First-principles data

Task: estimate the r²SCAN+rVV10 result for the reaction CoCp(CO)2 → Co(C5H5)(CO)* + CO (CoCp(CO)2 = dicarbonyl(cyclopentadienyl)cobalt) on amorphous HfO2 with 6.7 OH per nm² (1.19 nm² cell) (remark: not checked against measurements; one patch of a glass that a learned potential made; other bonds change too).
Answer: reaction energy (from the separated reactants to the adsorbed products) 0.21 eV, reaction energy (from the separated reactants to the separated products) 0.49 eV and desorption energy of the gaseous product 0.28 eV